First-principles data

When a C atom (in C14H17Ru; bonded to 3 C and Ru; C-C 1.44 to 1.50 Å, C-Ru 2.18 Å) of the adsorbed product of the step Ru(EtCp)2 → C14H17Ru* + H* (Ru(EtCp)2 dissociates at a C-H bond of an ethyl's CH3) on bare Ru(0001) slab (coverage 0.99 per nm²) is calculated with RPBE ΔSCF on r2SCAN+rVV10 geometries (remark: not checked against measurements; the product may have lower forms), the core-level C 1s binding-energy shift (relative to C bonded to 3 C and Ru in gaseous Ru(EtCp)2, after adding the adsorbate-free surface's work function) is 0.28 eV.

We ran transition-state theory on rev-vdW-DF2//r2SCAN+rVV10 on the reaction N-HfCl3* + NH3 → N-HfCl2(NH2)* + HCl (co-reactant's ligand exchange; following N-H* + HfCl4 → N-HfCl3* + HCl; the grafted Hf is bonded to one N and three NH2 of the surface) on β-Si3N4(0001) with 6.0 NH2 and 6.0 NH per nm² (1.50 nm² cell) (remark: r2SCAN+rVV10 missed its lab check on barriers; the products lie above the transition state) and found that its log10 of the rate in s⁻¹ per unoccupied site for gas-phase reactant at 1 Torr crossing the barrier at 100 °C is -11.1, its log10 of the rate in s⁻¹ per unoccupied site for gas-phase reactant at 1 Torr crossing the barrier at 200 °C is -8.3, its log10 of the rate in s⁻¹ per unoccupied site for gas-phase reactant at 1 Torr crossing the barrier at 300 °C is -6.5, its log10 of the rate in s⁻¹ per unoccupied site for gas-phase reactant at 1 Torr crossing the barrier at 400 °C is -5.2, its log10(k/s⁻¹) from the adsorbed state at 100 °C is -7.6 and its log10(k/s⁻¹) from the adsorbed state at 200 °C is -3.6.

We ran HSE06 on r2SCAN+rVV10 geometries on a (110) superlattice composed of the perovskites SrTiO3 and CaZrO3 (1 and 1 cation planes in turn, stress-free, space group Ccc2) (remark: not checked against measurements) and found that its theoretical energy band gap is 4.63 eV.

We ran LAK on r2SCAN geometries on a Zn atom (bonded to 5 O; 3.36 Å from the defect) at an O vacancy holding one H (charge -1; as H on metal; the missing O was bonded to 3 Ga; nearest metals Ga at 1.4 Å, In at 2.1 Å, Zn at 2.4 Å, Ga at 3.3 Å and Ga at 3.4 Å) in amorphous In-Ga-Zn oxide (In:Ga:Zn = 1:3:2) (remark: such values missed their lab check; a learned potential made the glass; metals trap two of the electrons, and in HSE06 such forms are almost never as stable as charge +1) and found that its ⁶⁷Zn NMR quadrupolar coupling parameter C_Q is -11.3 MHz.

We ran r2SCAN on a Zn atom (bonded to 4 O; 3.46 Å from the defect) at interstitial H (charge -1; as a hydroxyl; nearest metals Zn at 2.4 Å, Zn at 2.4 Å, Ga at 2.5 Å, In at 2.9 Å and Ga at 2.9 Å) in a-InGaZnO4 (low density, 5.53 g/cc) (remark: not checked against measurements; a learned potential made the glass; metals trap two of the electrons, and in HSE06 such forms are almost never as stable as charge +1; includes a lasting rearrangement of the glass; without the cell's charged background, about 0.2 eV higher per unit of positive charge; with the core hole its sign may differ) and found that its initial-state Zn 1s core-level shift (CLS) from the mean Zn binding energy in the defect-free film is -0.08 eV and its defect-induced initial-state shift in the Zn 1s binding energy of the same atom is 0.07 eV.

We ran ωB97M-V//ωB97X-D3(BJ) on the gas-phase dissociation Ge(SMe)4⁺ → Ge(SMe)3 + SMe⁺ (remark: not checked against measurements) and found that its dissociation energy at 0 K is 4.07 eV.

When the reaction O-H* + SiMe3(NMe2) → O-SiMe3* + HNMe2 (first ligand exchange) on hydroxylated α-Al2O3(0001), with 5.1 terminal OH and 5.1 bridging OH per nm² (1.37 nm² cell) is calculated with r2SCAN+rVV10, the Bader atomic charge Q(O) of the reacting atom in the transition-state structure is -1.56 e, the Bader atomic charge Q(H) of the reacting atom in the transition-state structure is 0.54 e, the Bader atomic charge Q(Si) of the reacting atom in the transition-state structure is 2.98 e and the Bader atomic charge Q(N) of the reacting atom in the transition-state structure is -1.40 e.

When the reaction O-H* + HfCp2Me2 → O-Hf(C5H5)2Me* + CH4 (HfCp2Me2 = bis(cyclopentadienyl)dimethylhafnium) on Cu2O(100) with 5.6 bridging OH per nm² (a model of copper's native oxide) (1.43 nm² cell, gas at 10 Pa) is calculated with transition-state theory on HSE06-D3(BJ)//r2SCAN+rVV10 (remark: r2SCAN+rVV10 missed its lab check on sticking probabilities), the Arrhenius parameter E_a for the rate constant from the adsorbed state at 250 °C is 0.42 eV, the log10 of the rate constant from the adsorbed state in s⁻¹ at 250 °C is 7.0, the decadic logarithm of the reverse reaction rate constant, k in s⁻¹, at 250 °C is -9.9 and the log10 of the fraction of impinging molecules that react at 250 °C is -0.8.

We ran rev-vdW-DF2 on N substituting for one Al atom at a depth of 1.1 Å in Al-terminated Al3Ti(110) (N relaxes off the site) (remark: this method missed its lab check on pure metals; metastable, as a structure with a displaced host atom lies lower) and found that its energy change on replacing one aluminum atom with nitrogen drawn from gaseous NH3 less 3/2 H2, the removed atom going to solid aluminum is 1.17 eV and its E_segr from a like site at 4.0 Å depth to this site (negative if exothermic) is 0.14 eV.

When the gas-phase reaction CHCCHCCF2 → CHCCHCCF + F is calculated with CCSD(T)//PBE0-D3(BJ) (remark: not checked against measurements), the Δ_rH(298 K) is 453.9 kJ mol⁻¹.

When an O atom (in a molecule with no bond to the surface; bonded to C; accepting 2 H bonds from O) of intact adsorbed CF3COOH on α-cristobalite SiO2(101) with 4.9 single silanols per nm² (coverage 0.61 per nm²) is calculated with HSE06 ΔSCF on r2SCAN+rVV10 geometries (remark: its lab check passed, but had no case like this), the E_B(O 1s) (adsorbate-free surface E_vac = 0, calibrated to one experimental line) is 538.90 eV and the oxygen 1s core-electron binding energy shift (ΔCEBE) from the same level in the substrate is 0.95 eV.

We ran scalar-relativistic r2SCAN on an isolated pair of neutral Zn and Tl atoms (lowest electronic state found, the interaction energy over the bare nuclei's repulsion) (remark: not checked against measurements) and found that its screening function φ(0.35 Å) is 0.0847, its screening function φ(0.4 Å) is 0.0664, its screening function φ(0.45 Å) is 0.0528, its screening function φ(0.5 Å) is 0.0422, its screening function φ(0.6 Å) is 0.0266 and its screening function φ(0.7 Å) is 0.0174.